DFT results

diamond cubic Si [Fd-3m], Au on Si's site next to interstitial F, charge +1, spin 1/2, about Cs symmetry, nucleus: Si with 4 Si at 2.35 to 2.36 Å, 3.69 Å from the atom with the most spin, mean of 2 alike; DD-PBE0 on HSE06 geometries (remark: the isotropic part lacks core polarization); isotropic hyperfine constant a(²⁹Si) -13.9 MHz; ²⁹Si anisotropic hyperfine parameter b (with A∥ = a + 2b) -2.75 MHz
4H-SiC, F substitutional on C, 4H polytype, charge +2, spin 1/2, on the quasi-cubic site of C, about Cs symmetry, nucleus: Si with 3 C at 1.82 to 1.84 Å, with the most spin, mean of 2 alike; DD-PBE0 on HSE06 geometries (remark: this charge is never the stable one; the isotropic part lacks core polarization); isotropic hyperfine constant a(²⁹Si) -90.8 MHz; ²⁹Si anisotropic hyperfine parameter b (with A∥ = a + 2b) -30.9 MHz